At the DFT-r2SCAN level, a hydroxyl's H at an O vacancy holding two H (charge +2) in amorphous InGaZnO4 with a low mass density of 4.75 g cm⁻³ (remark: such values missed their lab check, which had only other elements; a learned potential made the glass; some sites include a lasting rearrangement of the glass) shows a size of the quadrupole coupling C_Q of ²H (mean over 8 sites) of 0.276 MHz, a size of the quadrupole coupling C_Q of ²H (lowest of 8 sites) of 0.186 MHz, a size of the quadrupole coupling C_Q of ²H (highest of 8 sites) of 0.306 MHz and a scatter (1σ) of the size of the quadrupole coupling C_Q of ²H (over 8 sites) of 0.040 MHz.